Simulation summary

Compound	Symmetry	System	Functional	Remark	Surface energy [J/m²]
Rb(O2)3	C2/c	(201) surface	r2SCAN meta-GGA	perhaps lowered by a distortion	0.15
orthorhombic AgAlO$_{2}$ (210)	-	-	r2SCAN meta-GGA	-	1.30
LuYO$_{3}$ (10$\bar{1}$0)	P6$_{3}$/mmc, hexagonal	-	r2SCAN meta-GGA	-	1.10
fluorite-type RaF$_{2}$ (111)	-	-	r2SCAN meta-GGA	-	0.31
Y$_{2}$AgZn$_{16}$ (11$\bar{2}$0)	R3m, rhombohedral	-	r2SCAN meta-GGA	-	1.25
La$_{3}$SbSe$_{2}$ (103)	Immm, orthorhombic	-	r2SCAN meta-GGA	-	0.55
Cu$_{2}$HgSnTeSe$_{3}$ (110)	Cm, monoclinic	-	r2SCAN+rVV10	-	0.48
Hf$_{2}$Nb$_{2}$C$_{3}$ (001)	C2/m, monoclinic	-	DFT (PBEsol)	-	2.54
Zr$_{6}$CN$_{2}$ (101)	P4$_{2}$/mnm, tetragonal	-	r2SCAN meta-GGA	-	2.15
GaGeSb (01$\bar{1}$2)	P$\bar{3}$m1, trigonal	-	r2SCAN+rVV10	-	0.76
HgCdSeS (01$\bar{1}$5)	R3m, rhombohedral	-	r2SCAN+rVV10	may be polar	0.54
NdZrIr (103)	P4/nmm, tetragonal	-	r2SCAN meta-GGA	-	1.34
Lu$_{3}$TlC (110)	Pm$\bar{3}$m, cubic	-	r2SCAN meta-GGA	-	1.61
Na$_{2}$BaGeO$_{4}$ (112)	I$\bar{4}$2m, tetragonal	-	r2SCAN meta-GGA	-	0.93
Sr$_{4}$LaO(BO$_{3}$)$_{3}$ (130)	Cm, monoclinic	-	r2SCAN meta-GGA	-	0.89
TiSe$_{3}$ (101)	P2$_{1}$/m, monoclinic	-	r2SCAN+rVV10	-	0.33
CrP$_{3}$O$_{9}$ (10$\bar{1}$0)	P$\bar{6}$c2, hexagonal	-	r2SCAN+U	may be polar	1.21
K$_{3}$Bi$_{2}$I$_{6}$Br$_{3}$ (101)	P2$_{1}$/c, monoclinic	-	r2SCAN+rVV10	-	0.20
FeRh$_{6}$In$_{3}$ (001)	P2$_{1}$/m, monoclinic	-	r2SCAN meta-GGA	-	1.65
TlCuHfSe$_{3}$ (010)	Cmcm, orthorhombic	-	r2SCAN meta-GGA	may be polar	0.45
Pb$_{3}$V$_{2}$O$_{8}$ (11$\bar{2}$0)	R$\bar{3}$m, rhombohedral	-	r2SCAN meta-GGA	-	0.36
YSeF (010)	Cmcm, orthorhombic	-	r2SCAN meta-GGA	-	0.40
Cd$_{2}$Ge$_{2}$AsP$_{3}$ (31$\bar{1}$)	C2, monoclinic	-	r2SCAN+rVV10	-	0.90
BiAlTeO$_{6}$ (0001)	P312, trigonal	-	r2SCAN meta-GGA	may be polar	2.36
Pd$_{7}$Se$_{2}$ (10$\bar{2}$)	P2$_{1}$/c, monoclinic	-	r2SCAN meta-GGA	-	0.91
La3HgO2	Immm	(010) surface	r2SCAN meta-GGA	-	0.68
PbSn$_{3}$ (211)	P$\bar{4}$m2, tetragonal	-	r2SCAN+rVV10	-	0.69
BiMg$_{2}$O$_{2}$(PO$_{4}$)	Cmcm, orthorhombic	(110) facet	r2SCAN meta-GGA	-	1.06
monoclinic FeGe (201)	-	-	r2SCAN meta-GGA	-	1.33
Fe$_{6}$AlGe (11$\bar{2}$0)	R$\bar{3}$m, rhombohedral	-	r2SCAN meta-GGA	-	1.90
LiNi$_{2}$O$_{4}$ (001)	Imma, orthorhombic	-	r2SCAN+U+rVV10	may be polar	1.28
ZrNi$_{4}$Sn (100)	F$\bar{4}$3m, cubic	no spin	DFT (PBEsol)	-	1.86